| Formula | Space group | System | observed | Method | Remark | Result |
|---|---|---|---|---|---|---|
| GaZnHfSc | P4mm | - | - | DFT-PBEsol | - | product of resistivity and electron mean free path in the ab plane 43.51 10⁻¹⁶ Ω m²; ρ_0 × λ (∥ c) 39.73 10⁻¹⁶ Ω m²; Poisson's ratio (Voigt–Reuss–Hill average) 0.320; aggregate compressional wave velocity V_P 4.364 km s⁻¹; v_t (polycrystal) 2.244 km s⁻¹; Debye characteristic temperature from elastic data 287.5 K |
| Mg2PtAuGa | C2/c | - | - | hybrid DFT (HSE06) | - | computed energy band gap 0.00 eV |
| Zn2TiO4 | Imma | on the lattice of Zn2HfO4 | unstrained Zn2TiO4 (cubic inverse spinel, Fd-3m): optical gap = 3.44 eV (direct Tauc plot, phase assigned within multiphase powder, diffuse reflectance Tauc plot) | mBJ | - | computed direct band gap 2.830 eV |
| Cd3BeS2Se2 | R3m | biaxially strained by +0.5% in the (10-10) plane | - | BEEF-vdW | - | mean atomic volume 25.3 A^3/atom |
| SrCaSn2O6 | Imm2 | - | - | DFT-PBEsol | doubtful | hole eff. mass (directional harmonic avg.) 1.901 m_e |
| Zn3PdN | Pm-3m | - | - | hybrid DFT (HSE06) | - | mean atomic volume 13.6 A^3/atom |
| ordered Ba2AsCl0.5Br0.5 | P2/m | - | - | SevenNet-l3i5 (machine-learned potential) | - | formation energy -1.70 eV per atom |
| PtRhTi2Si2 | P-6m2 | - | - | DFT (LDA) | - | DOS within ~0.2 eV of E_F 0.612 states/eV per atom |
| NbCs3SeTe3 | R3m | - | - | DFT (r2SCAN) | - | mean atomic volume 47.6 A^3/atom |
| Al3In3P2Sb4 | P3m1 | - | - | DFT-PBEsol | - | elastic modulus C44 23.32 GPa; Poisson's ratio (Voigt–Reuss–Hill average) 0.291; Vickers hardness H_V from an empirical formula 3.931 GPa; aggregate compressional wave velocity V_P 4.333 km s⁻¹; v_t (polycrystal) 2.352 km s⁻¹; Debye characteristic temperature from elastic data 255.3 K |
| ordered In0.6Al0.4As0.2Sb0.8 | R3m | at 3 GPa | - | DFT-PBEsol | without LO-TO splitting | highest Γ-point phonon frequency 365 cm⁻¹ |
| CuMoTiHf | P4mm | - | - | DFT-PBEsol | - | resistivity ρ at 300 K 27.5 uOhm cm |